Calculations on EuMgCd (No. 189) with r2SCAN meta-GGA yield a net moment of 2.60 μB per atom. Calculations on Sn-119 Moessbauer spectrometry of LaPdSn3 (No. 107) with r2SCAN meta-GGA yield a mean isomer shift against CaSnO3 or SnO2 of 2.12 mm/s.